DFT results

SevenNet-l3i5 (machine-learned potential) predicts that trigonal SrAl2Ge2O8 (P-3) has a ΔHf of -2.47 eV atom⁻¹.
DFT (r2SCAN) predicts that rhombohedral BeZn4SSe4 (R3m) has a ΔHf of -0.87 eV atom⁻¹.
In experiments on Ni2Si (Pnma), the formation enthalpy is -139 kJ/mol, or -0.481 eV/atom. DFT (LDA) predicts that Ni2Si (Pmmn) (remark: doubtful: it includes the strain energy of another functional's geometry) has a ΔHf of -0.53 eV atom⁻¹.
PET-OMat-S (machine-learned potential) predicts that monoclinic Cd2HgZnSe4 (Cm) has a ΔHf of -0.52 eV atom⁻¹.
As measured, BiAsO4 (phase not stated) has a formation enthalpy of -795.21 kJ/mol, or -1.3736 eV/atom (298.15 K). DFT (LDA) predicts that orthorhombic bismuth(III) arsenate (Pbcn) has a ΔHf of -1.64 eV atom⁻¹.
optB88-vdW gives tetragonal Au2AgCuIn2 (P-4m2) (remark: doubtful: it includes the strain energy of another functional's geometry) a ΔHf of -0.03 eV atom⁻¹.
hybrid DFT (HSE06) gives tetragonal SrTi2Ir3 (P4/mmm) a ΔHf of -0.75 eV atom⁻¹.
optB88-vdW predicts that orthorhombic K4Na2Li2Te3Se (Fmm2) has a ΔHf of -1.14 eV atom⁻¹.
vdW-DF3-opt1 gives trigonal Hf2TiS6 (P-3m1) a ΔHf of -1.65 eV atom⁻¹.
MACE-MPA-0 (machine-learned potential) gives monoclinic Ba2SmZrO6 (C2/m) a ΔHf of -3.08 eV atom⁻¹.
DFT (r2SCAN) predicts that tetragonal Mg4PdGa (I422) has a ΔHf of -0.36 eV atom⁻¹.
r2SCAN+SOC predicts that orthorhombic TaW3 (Immm) has a ΔHf of -0.09 eV atom⁻¹.